First-principles data

Y at the Σ3 (112)[1-10] symmetric tilt grain boundary in bcc Mo, most stable site, one solute atom per 0.73 nm² by r2SCAN meta-GGA → shortest Y-Mo distance from the solute 2.84 Å, Bader charge of the Y solute 1.28 e, Voronoi volume of the Y solute 17.6 Å³
tungsten replacing aluminum at a Σ5 (210)[001] symmetrical tilt boundary in CsCl-structured NiAl, 1.36 solute atoms per nm² by r2SCAN meta-GGA → shortest W-Ni distance 2.50 Å, shortest W-Al distance 2.81 Å, Bader charge of the W solute -0.12 e, expansion normal to the boundary, relative to the clean one -0.01 Å
amorphous 1:3:2 indium-gallium-zinc oxide, O atom (bonded to 2 Ga and 1 Zn at 1.82 to 2.00 Å), defect-free, quenched sample 8 by LAK on r2SCAN geometries (remark: such values missed their lab check; a learned potential made the glass) → quadrupole coupling C_Q of ¹⁷O 5.12 MHz
W-doped 2H-MoS2 (P63/mmc) with 4.17% of Mo sites substituted (7.7×10²⁰ cm⁻³), bulk layered crystal, periodic array of neutral dopants, at the undoped r2SCAN+rVV10 lattice, no spin-orbit coupling by LAK on r2SCAN+rVV10 geometries (remark: not checked against measurements) → band velocity relative to the undoped band's (corrected for the array's band folding, conduction band, at the level that one electron per dopant would reach) 1.01, spectral weight kept by the unfolded band (conduction band, at the level that one electron per dopant would reach) 98 %, share of the band on W (conduction band, at the level that one electron per dopant would reach) 1.7 %, share of the band on the replaced atom before doping (conduction band, at the level that one electron per dopant would reach) 2.9 %
gaseous Mn(HCOO)Cp by ωB97M-V//ωB97X-D3(BJ) → ground-state spin multiplicity 6
diamond(111) surface with a full monolayer of H, one per top C atom, etch step (*C)2CH2 → the surface without it + CH2(g) (CH2 leaving; once the site has reacted with 1 H2), 0.88 nm² cell by r2SCAN+rVV10 (remark: not checked against measurements; the path was followed in a higher electronic state) → reaction energy (to the adsorbed products, before desorption) 3.52 eV
gaseous GaCl2(NiPr2), name: dichloro(diisopropylamido)gallium by r2SCAN-D4//ωB97X-D3(BJ) (remark: not checked against measurements; the ion is at best metastable) → adiabatic ionization energy 7.61 eV
β-Ga2O3 in C2/m, Al on Ga's site next to Be on Ga's site, charge +1, spin 1, on the Ga site with 4 O at a mean 1.84 Å and the Ga site with 6 O at a mean 2.00 Å, about C1 symmetry, nucleus: Al with 6 O at 1.89 to 2.00 Å, part of the defect, 4.58 Å from the atom with the most spin by r2SCAN on HSE06 geometries → quadrupole coupling eQVzz/h of ²⁷Al 2.18 MHz, net spin on the atom (in its Voronoi cell) 0.000 electrons